tetragonal ZrSc₂CuO (P4/mmm, No. 123); MS2; mean density of states in a window of roughly ±0.2 eV centred on EF: 0.525 states/eV per atom
orthorhombic MoW₃ (Immm, No. 71); MS0; mean density of states in a window of roughly ±0.2 eV centred on EF: 0.466 states/eV per atom; average band velocity magnitude at EF: 7.609 10⁵ m/s
tetragonal Al₇Cu (P4/mmm, No. 123), lattice fixed to that of AgAl₇; vdW-DF (remark: doubtful); mean density of states in a window of roughly ±0.2 eV centred on EF: 0.395 states/eV per atom
CuGe2P3 (Imm2); LDA; mean density of states in a window of roughly ±0.2 eV centred on EF: 0.087 states/eV per atom
Sc3As2S (Immm), -3% biaxial strain in the (100) plane, other dimensions held; MS0 (remark: doubtful: the average over energy may be far from the value at the Fermi level itself, and can even change the other way); mean density of states in a window of roughly ±0.2 eV centred on EF: 0.262 states/eV per atom
tetragonal palladium monosilicide (P4/nmm, No. 129); MS1; mean density of states in a window of roughly ±0.2 eV centred on EF: 0.235 states/eV per atom; average band velocity magnitude at EF: 7.243 10⁵ m/s
tetragonal SnNi₈ (I4/mmm, No. 139); r²SCAN; mean density of states in a window of roughly ±0.2 eV centred on EF: 1.099 states/eV per atom; spin polarisation of the electronic states near the Fermi level: -63.48 %; largest local magnetic moment (spin contribution): 0.639 μ_B
orthorhombic Zn₃Cu₃Mg₂ (Amm2, No. 38); r²SCAN; mean density of states in a window of roughly ±0.2 eV centred on EF: 0.206 states/eV per atom
rhombohedral AlZn₂Y₄Li (R3̄m, No. 166); PBEsol; mean density of states in a window of roughly ±0.2 eV centred on EF: 1.031 states/eV per atom; Hill-averaged shear modulus GH: 31.51 GPa; Young's modulus (Voigt–Reuss–Hill average): 79.57 GPa; elastic stiffness coefficient c11: 109.1 GPa; elastic stiffness coefficient c12: 34.43 GPa; elastic stiffness coefficient c13: 25.00 GPa
YPd2CuGa2 (P-3m1); HSE06; mean density of states in a window of roughly ±0.2 eV centred on EF: 0.355 states/eV per atom
orthorhombic Al₂YLa (Amm2, No. 38), lattice fixed to that of LaYGa₂; LAK; mean density of states in a window of roughly ±0.2 eV centred on EF: 0.691 states/eV per atom; average band velocity magnitude at EF: 2.526 10⁵ m/s
cubic Fe₂La (Fd3̄m, No. 227); LDA; mean density of states in a window of roughly ±0.2 eV centred on EF: 1.176 states/eV per atom; spin polarisation of the electronic states near the Fermi level: -38.81 %; largest local magnetic moment (spin contribution): 1.689 μ_B
V5Sn (Cmmm); SCAN+rVV10; mean density of states in a window of roughly ±0.2 eV centred on EF: 0.865 states/eV per atom
tetragonal PtLaNAs (P4/nmm, No. 129); r²SCAN+SOC; mean density of states in a window of roughly ±0.2 eV centred on EF: 0.367 states/eV per atom
tetragonal Ga₆NbTi (P4/mmm, No. 123); HSE06; mean density of states in a window of roughly ±0.2 eV centred on EF: 0.179 states/eV per atom; Hill-averaged shear modulus GH: 96.24 GPa; Young's modulus (Voigt–Reuss–Hill average): 229.8 GPa; elastic stiffness coefficient c11: 244.6 GPa; elastic stiffness coefficient c12: 98.10 GPa; elastic stiffness coefficient c13: 48.98 GPa
YCo3B2 (P6/mmm), at 15 GPa; PBEsol; mean density of states in a window of roughly ±0.2 eV centred on EF: 0.491 states/eV per atom
tetragonal Ir₃WTi₄ (I4/mmm, No. 139); HSE06; mean density of states in a window of roughly ±0.2 eV centred on EF: 0.417 states/eV per atom
HfTiAg2 (P4mm); r²SCAN; mean density of states in a window of roughly ±0.2 eV centred on EF: 0.553 states/eV per atom; average band velocity magnitude at EF: 4.259 10⁵ m/s; intraband plasma frequency ωp (isotropic average): 4.067 eV; intraband plasma energy for polarisation parallel to the basal plane: 4.364 eV; Drude plasma energy ħω_p along the c axis: 3.398 eV; orientationally averaged ρλ figure of merit: 13.81 10⁻¹⁶ Ω m²
monoclinic AgAu₂Cu₂ (C2/c, No. 15); LDA (VWN); mean density of states in a window of roughly ±0.2 eV centred on EF: 0.275 states/eV per atom
tetragonal AlCuPd₂ (P4/mmm, No. 123); LDA; mean density of states in a window of roughly ±0.2 eV centred on EF: 0.176 states/eV per atom; average band velocity magnitude at EF: 7.296 10⁵ m/s
hexagonal MoRu₄Nb (P6̄m2, No. 187), lattice fixed to that of NbW₄Mo; HSE06; mean density of states in a window of roughly ±0.2 eV centred on EF: 0.289 states/eV per atom
delta′-NbN (P63/mmc), +1.5% uniaxial strain along [1-100]; WC+SOC; mean density of states in a window of roughly ±0.2 eV centred on EF: 0.213 states/eV per atom; average band velocity magnitude at EF: 4.491 10⁵ m/s
cubic GaMn (Pm3̄m, No. 221); WC; mean density of states in a window of roughly ±0.2 eV centred on EF: 0.838 states/eV per atom; average band velocity magnitude at EF: 3.070 10⁵ m/s; spin polarisation of the electronic states near the Fermi level: -71.71 %; largest local magnetic moment (spin contribution): 1.784 μ_B
antiperovskite tetramanganese nitride; r²SCAN+SOC; mean density of states in a window of roughly ±0.2 eV centred on EF: 0.857 states/eV per atom; largest local magnetic moment (spin contribution): 3.893 μ_B; maximum on-site orbital magnetic moment (absolute value): 0.004 μ_B [expt.: ordered moment = 0.9 μB (for Mn, face-centre site)]